Computed values

Calculations on the elementary step CH* -> C* + H* on the Pt(111) surface with rev-vdW-DF2 yield a C-H separation at the saddle point for the dissociating bond of 1.54 Å, a magnitude of the imaginary frequency at the transition state in the rigid-slab approximation of 922 cm^-1, a total net Bader charge of the adsorbed species in the TS geometry of -0.18 e and a ZPE correction to the forward barrier of -0.13 eV.

With rev-vdW-DF2, we obtain for the reaction CH3C(C)CHC(CH3)CH2O* + O* → CH3C(C)CHC(CH3)CHO* + OH* on Ru(0001) a C-H separation at the saddle point for the dissociating bond of 1.58 Å, a H···O distance in the TS geometry (bond making) of 1.11 Å, a magnitude of the imaginary frequency at the transition state in the rigid-slab approximation of 1048 cm^-1, a total net Bader charge of the adsorbed species in the TS geometry of -1.71 e and a ZPE correction to the forward barrier of -0.18 eV.

With rev-vdW-DF2, we obtain for the MoSi2(110) surface step CH3CH2CH2CH3(a) → CH3CH2CH2CH2(a) + H(a) (tetragonal phase, Mo/Si-terminated) a C-H separation at the saddle point for the dissociating bond of 1.74 Å, a magnitude of the imaginary frequency at the transition state in the rigid-slab approximation of 656 cm^-1, a total net Bader charge of the adsorbed species in the TS geometry of -0.50 e and a ZPE correction to the forward barrier of -0.12 eV.

With rev-vdW-DF2, we obtain for the reaction CH3N(CH3)CHO* + O* → CH3N(CH3)CO* + OH* on Cu(111) a C-H separation at the saddle point for the dissociating bond of 1.40 Å, a H···O distance in the TS geometry (bond making) of 1.24 Å, a magnitude of the imaginary frequency at the transition state in the rigid-slab approximation of 1300 cm^-1, a total net Bader charge of the adsorbed species in the TS geometry of -1.01 e and a ZPE correction to the forward barrier of -0.17 eV.

Calculations on conversion of surface-bound cyclo[CCHCHCHCHCH] to cyclo[CCHCHCCHCH] by O adatoms, with OH* as co-product, on W(110) with rev-vdW-DF2 yield a C-H separation at the saddle point for the dissociating bond of 1.63 Å, a H···O distance in the TS geometry (bond making) of 1.16 Å, a magnitude of the imaginary frequency at the transition state in the rigid-slab approximation of 1062 cm^-1, a total net Bader charge of the adsorbed species in the TS geometry of -2.31 e and a ZPE correction to the forward barrier of -0.16 eV.

Calculations on the reaction MoO2(acac)2* → MoO2(CH3C(O)CHC(CH2)O)(acac)* + H* on Mo(321) (acac: acetylacetonate) with rev-vdW-DF2 yield a C-H separation at the saddle point for the dissociating bond of 1.40 Å, a magnitude of the imaginary frequency at the transition state in the rigid-slab approximation of 899 cm^-1, a total net Bader charge of the adsorbed species in the TS geometry of -3.30 e and a ZPE correction to the forward barrier of -0.11 eV.

Calculations on the surface reaction CH3CCH* → CH3CC* + H* on the Si-terminated IrSi(011) surface (axes b < a < c) with rev-vdW-DF2 yield a C-H separation at the saddle point for the dissociating bond of 1.46 Å, a magnitude of the imaginary frequency at the transition state in the rigid-slab approximation of 747 cm^-1, a total net Bader charge of the adsorbed species in the TS geometry of -1.51 e and a ZPE correction to the forward barrier of -0.14 eV.

Calculations on conversion of surface-bound cyclo[C(CHCH3)CHCHCHCH] to cyclo[C(CHCH2)CHCHCHCH] by O adatoms, with OH* as co-product, on Ir(211) with rev-vdW-DF2 yield a C-H separation at the saddle point for the dissociating bond of 1.37 Å, a H···O distance in the TS geometry (bond making) of 1.23 Å, a magnitude of the imaginary frequency at the transition state in the rigid-slab approximation of 1406 cm^-1, a total net Bader charge of the adsorbed species in the TS geometry of -0.66 e and a ZPE correction to the forward barrier of -0.14 eV.

With rev-vdW-DF2, we obtain for the conversion of adsorbed CH3C(O)NCH2 and adsorbed oxygen into adsorbed CH3C(O)NCH and adsorbed OH on Ni(111) a C-H separation at the saddle point for the dissociating bond of 1.42 Å, a H···O distance in the TS geometry (bond making) of 1.27 Å, a magnitude of the imaginary frequency at the transition state in the rigid-slab approximation of 1573 cm^-1, a total net Bader charge of the adsorbed species in the TS geometry of -1.31 e and a ZPE correction to the forward barrier of -0.17 eV.

Calculations on the conversion of adsorbed CHCHCHCHCHCHO and adsorbed oxygen into adsorbed CHCHCHCHCHCO and adsorbed OH on Rh(111) with rev-vdW-DF2 yield a C-H separation at the saddle point for the dissociating bond of 1.51 Å, a H···O distance in the TS geometry (bond making) of 1.15 Å, a magnitude of the imaginary frequency at the transition state in the rigid-slab approximation of 1164 cm^-1, a total net Bader charge of the adsorbed species in the TS geometry of -1.18 e and a ZPE correction to the forward barrier of -0.17 eV.

Calculations on surface decomposition of CH3CH2CHC* to CH3CHCHC* + H* on the Si termination of tetragonal-phase WSi2(112) with rev-vdW-DF2 yield a C-H separation at the saddle point for the dissociating bond of 1.45 Å, a magnitude of the imaginary frequency at the transition state in the rigid-slab approximation of 906 cm^-1, a total net Bader charge of the adsorbed species in the TS geometry of -1.72 e and a ZPE correction to the forward barrier of -0.17 eV.

With rev-vdW-DF2, we obtain for the reaction Ru(acac)2(CO)2* → Ru(CH3C(O)CC(CH3)O)(acac)(CO)2* + H* on Al-terminated RuAl(100) precovered with 1.9 acac per nm² (1.61 nm² cell, acac: acetylacetonate) (remark: the barrier may be too high, as the path starts above the reactants' lowest state) a C-H separation at the saddle point for the dissociating bond of 1.54 Å, a magnitude of the imaginary frequency at the transition state in the rigid-slab approximation of 1183 cm^-1, a total net Bader charge of the adsorbed species in the TS geometry of -3.81 e and a ZPE correction to the forward barrier of -0.18 eV.

With rev-vdW-DF2, we obtain for the reaction CH3N(CH3)CH2C(CH3)O* → CH3N(CH3)CH2C(CH2)O* + H* on Ni-terminated δ-Ni2Si(100) (axes b < a < c) a C-H separation at the saddle point for the dissociating bond of 1.55 Å, a magnitude of the imaginary frequency at the transition state in the rigid-slab approximation of 923 cm^-1, a total net Bader charge of the adsorbed species in the TS geometry of -0.83 e and a ZPE correction to the forward barrier of -0.12 eV.

With rev-vdW-DF2, we obtain for H atom transfer from adsorbed CH2NH2 to the Si-terminated C54-TiSi2(111) surface, leaving CHNH2* a C-H separation at the saddle point for the dissociating bond of 1.65 Å, a magnitude of the imaginary frequency at the transition state in the rigid-slab approximation of 911 cm^-1, a total net Bader charge of the adsorbed species in the TS geometry of -1.06 e and a ZPE correction to the forward barrier of -0.17 eV.

Calculations on H atom transfer from adsorbed CH3NHC to the Si-terminated CoSi2(111) surface, leaving CH2NHC* with rev-vdW-DF2 yield a C-H separation at the saddle point for the dissociating bond of 1.53 Å, a magnitude of the imaginary frequency at the transition state in the rigid-slab approximation of 1284 cm^-1, a total net Bader charge of the adsorbed species in the TS geometry of -0.97 e and a ZPE correction to the forward barrier of -0.17 eV.

With rev-vdW-DF2, we obtain for CH2CHCH_ad → CHCHCH_ad + H_ad on RhSi(011) (MnP-type, Si-terminated, axes b < a < c) a C-H separation at the saddle point for the dissociating bond of 1.50 Å, a magnitude of the imaginary frequency at the transition state in the rigid-slab approximation of 807 cm^-1, a total net Bader charge of the adsorbed species in the TS geometry of -1.27 e and a ZPE correction to the forward barrier of -0.18 eV.

With rev-vdW-DF2, we obtain for the conversion of adsorbed CCHCHO and adsorbed oxygen into adsorbed CCHCO and adsorbed OH on Co(0001) a C-H separation at the saddle point for the dissociating bond of 1.46 Å, a H···O distance in the TS geometry (bond making) of 1.30 Å, a magnitude of the imaginary frequency at the transition state in the rigid-slab approximation of 1589 cm^-1, a total net Bader charge of the adsorbed species in the TS geometry of -1.78 e and a ZPE correction to the forward barrier of -0.17 eV.

Calculations on dissociation of adsorbed CHCHCHC into CCHCHC* and H* on Al-terminated θ-CuAl2(001) with rev-vdW-DF2 yield a C-H separation at the saddle point for the dissociating bond of 1.66 Å, a magnitude of the imaginary frequency at the transition state in the rigid-slab approximation of 1090 cm^-1, a total net Bader charge of the adsorbed species in the TS geometry of -3.65 e and a ZPE correction to the forward barrier of -0.20 eV.